Calculated properties

Task: estimate the GGA-PBEsol result for an In_Ge center in Sr2GeO4 (space group P2_1/c, monoclinic) (1-in-4 replacement).
Answer: net spin moment of the cell 1 μB and largest spin moment on one atom 0.487 μB

Task: estimate the r²SCAN result for Ni substituting for In in YInO3 (space group P63cm) (1 in 6) (remark: doubtful).
Answer: net spin moment of the cell 3 μB and largest spin moment on one atom 1.989 μB

Q: What does r2SCAN+rVV10 give for Bi substituting for W (site 1 of 3) in W2SeTe3 (space group P-6m2) (1 in 12) (remark: doubtful: the moment doesn't fit the electron count, so bands are partly filled on this k-mesh)?
A: The net spin moment of the cell is 0.694 μB and the largest spin moment on one atom is 0.246 μB.

Q: What does SCAN+rVV10 give for Cd substituting for Ti in BaTiO3 (space group Amm2) (25% Cd) (remark: doubtful)?
A: The net spin moment of the cell is 2 μB.

Q: What does r²SCAN give for a neutral Vac_Ga center (site 5 of 6) in Ga6In2AsSb7 (space group Cm, monoclinic) (supercell of 48 atoms) (remark: doubtful: the moment doesn't fit the electron count, so bands are partly filled on this k-mesh)?
A: The net spin moment of the cell is 0.778 μB and the largest spin moment on one atom is 0.128 μB.

Q: What does r²SCAN give for a neutral Cs vacancy in Cs3PS3 (space group R3m) (28-atom cell)?
A: The net spin moment of the cell is 1 μB and the largest spin moment on one atom is 0.208 μB.

Q: What does r²SCAN give for a Pb_Na center in NaBS2 (space group R-3c, rhombohedral) (Pb doping level: 8.33%)?
A: The net spin moment of the cell is 1 μB and the largest spin moment on one atom is 0.106 μB.

Task: estimate the OFR2 result for a neutral S_Cl center in AlSCl (space group P2_1/m, monoclinic) (supercell of 48 atoms).
Answer: net spin moment of the cell 1 μB and largest spin moment on one atom 0.541 μB

Q: What does r²SCAN give for a Cu_Pd center (site 3 of 4) in Pd9MnCr2 (space group P4/mmm, tetragonal) (1-in-36 replacement) (remark: doubtful)?
A: The net spin moment of the cell is 45.06 μB.

Q: What does r2SCAN+rVV10 give for N substituting for S (next to 2 Mo and 1 W) in a sheet of WMoS2Se2 (1 in 12)?
A: The net spin moment of the cell is 1 μB and the largest spin moment on one atom is 0.243 μB.

Q: What does PBEsol+D3 give for a Ba_Rb center in BiK2Rb (space group Fm-3m, cubic) (1-in-8 replacement) (remark: doubtful)?
A: The net spin moment of the cell is 0.000 μB and the largest spin moment on one atom is 0.000 μB.

Q: What does TASK give for a neutral Sb_i center in MnLaSbO6 (space group P312, trigonal) (supercell of 27 atoms)?
A: The net spin moment of the cell is 14 μB and the largest spin moment on one atom is 4.317 μB.

Task: estimate the GGA-PBEsol result for a Na_Sr center in SrCsCO3F (space group Amm2, orthorhombic) (1-in-4 replacement) (remark: doubtful: it relaxed to a cell whose proportions differ from the given one's by over 8%).
Answer: net spin moment of the cell 0.999 μB and largest spin moment on one atom 0.097 μB

Task: estimate the rVV10 result for a vanadium-for-Ga substitution (site 2 of 2) in gamma-GaSe (V doping level: 12.5%).
Answer: net spin moment of the cell 2 μB and largest spin moment on one atom 1.797 μB

Task: estimate the r²SCAN result for a neutral Vac_Ti center in Ti2HfBa3O9 (space group P-3m1, trigonal) (supercell of 30 atoms).
Answer: net spin moment of the cell 4 μB and largest spin moment on one atom 0.669 μB

Q: What does r2SCAN+D3(BJ) give for scandium-site mercury (site 2 of 4) in Sr3Sc4O9 (space group R3, rhombohedral) (site fraction 1/8)?
A: The net spin moment of the cell is 1 μB and the largest spin moment on one atom is 0.157 μB.